{"compound": "YPSe2S2", "space_group": "No. 2", "method": "r2SCAN+rVV10", "P–S nearest-neighbor distance [Å]": 2.00, "P–Se nearest-neighbor distance [Å]": 2.22, "Y–S nearest-neighbor distance [Å]": 2.72}
{"compound": "Ruddlesden–Popper Zr2Ba3O7", "system": "N_O center, at (0, 0.5, 0.1), Wyckoff 8g, synthesis conditions most conducive to this defect", "method": "r2SCAN with HSE06 band edges", "defect formation energy at mid-gap [eV]": 1.46}
{"compound": "In2Ba (101)", "space_group": "No. 74", "system": "terminated by Ba over 2 In", "method": "r²SCAN", "specific surface energy [J/m^2]": 0.7}
{"compound": "diamond cubic Si", "space_group": "Fd-3m", "system": "Te on Si's site next to interstitial O", "method": "HSE", "remark": "shallow levels aren't counted", "most positive stable net charge [e]": 2, "minimum stable defect charge q [e]": 0}
{"compound": "GeSe2O6", "space_group": "No. 14", "system": "N_O center, reduced coordinates (0.28, 0.16, 0.98), position 4e", "method": "r2SCAN with HSE06 band edges", "ZPL position for electron capture by a center of charge 0 [eV]": 3.30, "Franck-Condon shift d_FC for capture of an electron by a center of charge 0 [eV]": 1.13, "average phonon energy for electron capture in charge state 0 [meV]": 60, "lower-bound estimate of the Huang–Rhys parameter S for electron trapping in charge state 0": 18.7, "classical ΔE_b for nonradiative electron capture at charge 0 [eV]": 1.04, "PL peak position for radiative electron capture by the 0 charge state [eV]": 2.17}
{"compound": "ZnV3O8", "space_group": "P1", "system": "(1-10) surface, ending in O over O and V, from the bulk band edges", "method": "HSE", "valence band maximum below the vacuum level [eV]": 8.0}
{"compound": "Ti2BaO5 (100)", "space_group": "No. 12", "system": "terminated by O over TiO, from the bulk band edges", "method": "r²SCAN", "conduction band minimum below the vacuum level [eV]": 3.8}
{"compound": "BaTeF6 (010)", "space_group": "No. 43", "system": "terminated by F over F, from the bulk band edges", "method": "r²SCAN", "valence band maximum below the vacuum level [eV]": 8.8}
{"compound": "half-Heusler CoTiSb (100)", "system": "terminated by TiSb over Co and, on the other side, terminated by Co over TiSb", "method": "r²SCAN", "mean surface energy γ [J/m^2]": 2.25, "mean direction-averaged surface stress (tensile positive) [N/m]": 1.5}
{"compound": "ZnO0.933S0.067", "space_group": "No. 186", "system": "random solid solution", "method": "r²SCAN", "enthalpy of mixing [meV atom⁻¹]": 23.4, "mixing enthalpy interaction parameter [eV per shared site]": 0.753, "calculated density [g/cm^3]": 5.61, "deviation from Vegard's law, (V − V_Vegard)/V_Vegard [%]": -0.3}
{"compound": "ordered GeSe0.875S0.125", "space_group": "No. 2", "system": "N_Se center, most favourable growth environment for this defect, position 2i, (x, y, z) = (0.39, 0.41, 0.65)", "method": "r2SCAN+rVV10 with HSE06 band edges", "remark": "further charges may be stable", "ΔE_f(q = +1) with the Fermi energy at the VBM [eV]": 2.51, "ΔE_f(q = 0) with the Fermi energy at the VBM [eV]": 2.33, "ΔE_f(q = -1) with the Fermi energy at the VBM [eV]": 2.48}
{"compound": "BaPd2S4", "space_group": "P21/m", "system": "neutral Pd vacancy, site 2e at 0.52 0.25 0.01, Pd-rich", "method": "r²SCAN", "ΔM_net [Bohr magnetons]": 0.0}
{"compound": "Al3FeLa3Ge2 (10-10)", "space_group": "No. 189", "system": "terminated by La over Ge", "method": "r²SCAN", "m_loc of the uppermost Fe sites [Bohr magnetons]": 2.43}
{"compound": "BeO", "system": "Cl interstitial migration, wurtzite, singly positive", "method": "RPA+ on HSE06's orbitals", "remark": "this method missed its lab check", "migration energy within the (0 0 1) plane [eV]": 2.06}
{"compound": "MgN3H13B2", "space_group": "No. 14", "method": "HSE", "computed monolayer band gap [eV]": 5.38}
{"compound": "chalcopyrite SnCdP2", "method": "r2SCAN+rVV10 with HSE06 band edges", "p-type Fermi-level pinning energy relative to the valence band maximum [eV]": 0.12, "n-type doping limit (E_CBM − E_F) [eV]": -0.30}
{"compound": "Zr4C3N (100)", "space_group": "No. 221", "system": "terminated by Zr2CN over Zr2C2", "method": "r²SCAN", "vacuum work function [eV]": 3.0}
{"compound": "Pb0.938Fe0.062S", "space_group": "Fm-3m", "system": "random alloy", "method": "HSE", "computed E_gap [eV]": 0.8}
{"compound": "m-ZrO2", "system": "N_O–La_Zr pair", "method": "HSE", "total spin moment for q = +3 [Bohr magnetons]": 1, "total spin moment for q = +1 [Bohr magnetons]": 1, "total spin moment for q = 0 [Bohr magnetons]": 0, "total spin moment for q = -2 [Bohr magnetons]": 0}
{"compound": "C8H8Cu2N8 (10-2)", "space_group": "No. 14", "system": "terminated by N (out of CNH) over CH (out of CNH) and H", "method": "r2SCAN+rVV10", "offset of occupied surface levels above the VB edge [eV]": 0.48, "isotropic surface stress f (tensile positive) [N/m]": 0.0}
{"compound": "Bi2P4O13 (001)", "space_group": "No. 15", "system": "terminated by BiO over 2 O, from the bulk band edges", "method": "r²SCAN", "conduction band minimum below the vacuum level [eV]": 1.6}
{"compound": "ferroelectric orthorhombic HfO2", "system": "K_Hf center", "method": "r2SCAN with HSE06 band edges", "charge-state transition level (2−/3−) referenced to the VBM [eV]": 1.78, "charge-state transition level (2−/3−) under the CBM [eV]": 4.30}
{"compound": "CaAs2O6", "space_group": "No. 162", "system": "As_i center", "method": "r2SCAN with HSE06 band edges", "number of singly occupied orbitals in the +5 charge state": 0.00, "number of singly occupied orbitals in the +3 charge state": 0.00, "number of singly occupied orbitals in the +1 charge state": 0.00, "number of singly occupied orbitals in the 0 charge state": 1, "number of singly occupied orbitals in the -1 charge state": 0.00}
{"compound": "Pb2BO3Br", "space_group": "No. 150", "system": "V_Br center", "method": "r2SCAN with HSE06 band edges", "charge-state transition level (+/0) referenced to the VBM [eV]": 3.41, "charge-state transition level (+/0) under the CBM [eV]": 0.88, "charge-state transition level (0/−) referenced to the VBM [eV]": 3.71, "charge-state transition level (0/−) under the CBM [eV]": 0.57}